| compound | functional | remark | log10 of the first-order rate coefficient at the high-pressure limit, in s⁻¹, at 200 °C | log10 of the first-order rate coefficient at the high-pressure limit, in s⁻¹, at 300 °C | log10 of the first-order rate coefficient at the high-pressure limit, in s⁻¹, at 400 °C |
|---|---|---|---|---|---|
| gas-phase reaction Nb(NtBu)H(NEt2)2 → Nb(NtBu)(NEt2) + HNEt2 | transition-state theory on PBE0-D3(BJ) | not checked against measurements; the saddle lies below the separated products; a ground state's spin is unsure; the products need a change of spin | -11.7 | -6.3 | -3.4 |
| gas-phase reaction P(NMe2)3 → PH(NMe2)2 + MeN=CH2 | transition-state theory on ωB97M(2)//PBE0-D3(BJ) | not checked against measurements | -16.7 | -11.4 | -7.6 |
| the gas-phase reaction GeH3(NHMe) → GeH2 + MeNH2 | transition-state theory on CCSD(T)//PBE0-D3(BJ) | not checked against measurements | -12.2 | -7.7 | -4.6 |
| gas-phase reaction Hf(NEtMe)(OMe)3 → HfH(OMe)3 + MeN=CHMe | transition-state theory on CCSD(T)//PBE0-D3(BJ) | not checked against measurements; the saddle lies below the separated products | -6.5 | -3.2 | -0.8 |